DFT results

| Formula | Symmetry | System | Functional | Remark | Result | observed |
|---|---|---|---|---|---|---|
| BaAg2TiSe4 | I222, #23 | +1% biaxial strain in the (001) plane | DFT (PBEsol) | - | distance from Se to its farthest first-shell neighbor 2.537 angstrom; lattice strain perpendicular to the (001) planes -0.950 % | - |
| hafnium germanate | P-421m, #113 | - | DFT (PBEsol) | - | ΔHf -2.55 eV/atom | - |
| ordered Si1.5Ge0.5C | P3m1, #156 | - | DFT-LDA | - | mean density of states in a window of roughly ±0.2 eV centred on EF 0.261 states/eV per atom | - |
| YScInN3 | I4mm | - | DFT (PBEsol) | - | V/N 12.8 A^3/atom | - |
| HfSnS4 | P-4m2, #115 | - | DFT (PBE) | doubtful: it includes the strain energy of another functional's geometry | ΔHf -0.71 eV/atom | - |
| HfSnS2Se2 | - | freestanding sheet, +2% uniaxial strain in its plane, at right angles to a shortest lattice vector | RPBE | doubtful | WF 5.98 eV | - |
| TiGeO4 | Cmmm, #65 | - | DFT (PBE) | without LO-TO splitting | ω_max(Γ) 772 cm^-1 | - |
| Fe2Ni5 | C2/m, #12 | - | SevenNet-l3i5 (machine-learned potential) | - | ΔHf -0.08 eV/atom | - |
| ZnCl2 | - | sheet | DFT (PBEsol) | - | ionisation energy 7.73 eV | - |
| BaPbHf2O6 | P4/mmm | - | MACE-MPA-0 (machine-learned potential) | - | C44 79.87 GPa; Poisson's ratio (Voigt–Reuss–Hill average) 0.273; vL (polycrystal) 5.643 km s⁻¹; transverse sound velocity vt of the polycrystalline aggregate 3.154 km s⁻¹; θD from the mean sound velocity 427.4 K | - |
| CdBrI | P-4m2, #115 | on the lattice of HgBrI | DFT-LDA | doubtful: it relaxed to a cell whose proportions differ from the given one's by over 8% | C44 8.58 GPa | - |
| InB7N8 | Cmm2, #35 | at 4 GPa | r²SCAN+rVV10 | doubtful | mh* (harmonic average over directions) 0.692 m_e | - |
| ordered Sc0.5Al0.5N | R3m, #160 | - | PET-OMat-S (machine-learned potential) | - | minimum optical phonon frequency ω_min at the Γ point (imaginary modes negative) 170.4 cm^-1 | - |
| CaLaAuSi3 | Amm2, #38 | -0.75% biaxial strain in the (001) plane | DFT-LDA | - | V/N 20.7 A^3/atom | - |
| LaPt2Si2 | P4/nmm, #129 | +3.6% shear strain between [001] and [110] | DFT (PBE) | - | mean density of states in a window of roughly ±0.2 eV centred on EF 0.523 states/eV per atom; total energy per atom referenced to zero strain 5.198 meV/atom; σ_shear 2.536 GPa | - |
| BSb | - | sheet | r2SCAN meta-GGA | without LO-TO splitting | ω_max(Γ) 721 cm^-1 | - |
| ordered Cd3As1.5P0.5 | R-3m, #166 | - | DFT (PBEsol) | - | ΔHf 0.13 eV/atom | - |
| TaVSe5 | Pm | - | MACE-MPA-0 (machine-learned potential) | - | minimum optical phonon frequency ω_min at the Γ point (imaginary modes negative) 33.69 cm^-1 | - |
| TaWAl6 | P-6m2, #187 | - | DFT (PBEsol) | - | lattice parameter along the a axis 5.558 angstrom; c lattice constant 4.604 angstrom; ρ_calc 7.101 g/cm^3; mean nearest-neighbour (NN) spacing 2.772 angstrom | - |
| PtAgCuAl | Pmmm | - | SevenNet-l3i5 (machine-learned potential) | - | compression modulus 153 GPa | - |
| Si5Ge3Sn2 | R3m | +2.4% uniaxial strain along [0001], other dimensions held | r2SCAN meta-GGA | - | mean nearest-neighbour (NN) spacing 2.464 angstrom; shortest Si–neighbor distance in the first coordination shell 2.391 angstrom; distance from Si to its farthest first-shell neighbor 2.632 angstrom | - |
| Zr5Co3B | P63/mcm, #193 | - | DFT (PBE) | - | ΔHf -0.26 eV/atom | - |
| rhombohedral double perovskite Ba2BiTaO6 | - | - | DFT (PBEsol) | - | ΔHf -2.61 eV/atom | - |
| cuprous selenide | R-3m, #166 | - | HSE06 hybrid DFT | - | calculated energy gap 1.62 eV | Cu2Se (phase not stated): band gap 1.4 eV |